With HSE06+D3, we obtain for a sheet of VSe2H (two layers, turned 180°, Se over H) an electron affinity χ of 4.06 eV.